Simulation summary

Formula, Symmetry, System, Theory, Remark, Result
Ba₂LaAg₆, -, "(101̄0)-oriented film, thickness ≈ 7 Å, indexed as {11-20} in the underlying hexagonal cell", DFT (LDA), doubtful, DOS near EF (about ±0.2 eV) 0.691 states/eV per atom
MnFe₃PtNi₃, "Imm2, no. 44", -, DFT-PBEsol, -, K0 189 GPa